DFT results

Q: What does DFT-PBEsol give for AgCu2Br4 [I-4, no. 82]?
A: The N(E) within ~0.2 eV of E_F is 0.910 states/eV per atom, the G_H is 7.58 GPa, the polycrystalline Young's modulus (Hill) is 20.05 GPa, the stiffness matrix element C11 is 23.66 GPa, the stiffness matrix element C12 is 15.41 GPa and the stiffness matrix element C13 is 16.68 GPa.

Task: estimate the HISS result for Al4AsSe3 [I4/mmm] (on the lattice of Al4AsS3).
Answer: N(E) within ~0.2 eV of E_F 0.259 states/eV per atom

Q: What does DFT-r2SCAN give for NiCo4Pd [P2/m, no. 10]?
A: The N(E) within ~0.2 eV of E_F is 0.803 states/eV per atom, the near-E_F spin polarization is -65.08 % and the maximum spin magnetic moment on a single atom is 1.972 Bohr magnetons.

Task: estimate the DFT-r2SCAN result for HfTiMo2N4 [P2/m, no. 10].
Answer: N(E) within ~0.2 eV of E_F 0.327 states/eV per atom

Q: What does v2-sregTM give for Ta3NbCN3 [Pm]?
A: The N(E) within ~0.2 eV of E_F is 0.413 states/eV per atom.

Q: What does TM give for Sn2CSi5 [P-42m, no. 111]?
A: The N(E) within ~0.2 eV of E_F is 0.329 states/eV per atom.

Q: What does WC give for Y2IrAgC [P4/mmm, no. 123]?
A: The N(E) within ~0.2 eV of E_F is 0.324 states/eV per atom.

Q: What does BLYP give for Ag2NiSn [P4/mmm] (on the lattice of Cu2NiSn)?
A: The N(E) within ~0.2 eV of E_F is 0.435 states/eV per atom, the average electron speed at the Fermi level is 7.363 10⁵ m/s and the maximum spin magnetic moment on a single atom is 0.000 Bohr magnetons.